DFT results

When the junction between Pb0.5Sr0.5SnO3 and Sr0.5Pb0.5Zr0.75Ti0.25O3, coherently strained to (001)-oriented KTaO3 is calculated with a dielectric-dependent hybrid+SOC, the hole barrier from the first layer into the second is -0.267 eV, the calculated first layer's gap is 3.373 eV and the calculated second layer's gap is 3.562 eV.
When the junction between GaAs and ZnS0.125Se0.5Te0.375, coherently strained to (110)-oriented GaAs is calculated with HSE06+SOC, the hole barrier from the first layer into the second is 0.345 eV, the calculated first layer's gap is 1.304 eV and the calculated second layer's gap is 1.980 eV.
We ran a dielectric-dependent hybrid+SOC on the junction between BaSn0.5Zr0.5O3 and SrHf0.25Zr0.75O3, coherently strained to (001)-oriented LaInO3 and found that its hole barrier from the first layer into the second is 0.010 eV, its calculated first layer's gap is 6.595 eV and its calculated second layer's gap is 6.009 eV.
We ran a dielectric-dependent hybrid+SOC on the junction between β-Al0.25In0.25Ga1.5O3 and β-Ga1.5Al0.5O3, coherently strained to (001)-oriented β-Ga1.5Al0.5O3 (remark: this method failed a lab check: barrier for holes) and found that its hole barrier from the first layer into the second is 0.039 eV.
We ran a dielectric-dependent hybrid+SOC on the junction between CaSnO3 and SrSnO3, coherently strained to (001)-oriented CaSnO3 and found that its hole barrier from the first layer into the second is -0.010 eV, its calculated first layer's gap is 4.986 eV and its calculated second layer's gap is 4.523 eV.
When the junction between SrSnO3 and KSb0.75Nb0.25O3, coherently strained to (001)-oriented SrSnO3 is calculated with a dielectric-dependent hybrid+SOC, the hole barrier from the first layer into the second is -0.215 eV, the calculated first layer's gap is 4.281 eV and the calculated second layer's gap is 2.685 eV.
When the junction between β-Al0.75In0.5Ga0.75O3 and β-Ga1.5Al0.5O3, coherently strained to (010)-oriented β-Ga2O3 is calculated with a dielectric-dependent hybrid+SOC (remark: this method failed a lab check: barrier for holes), the hole barrier from the first layer into the second is -0.025 eV.
When the junction between CaSnO3 and SrTi0.75Zr0.25O3, coherently strained to (001)-oriented SrTi0.75Zr0.25O3 is calculated with a dielectric-dependent hybrid+SOC, the hole barrier from the first layer into the second is -0.874 eV, the calculated first layer's gap is 4.968 eV and the calculated second layer's gap is 3.673 eV.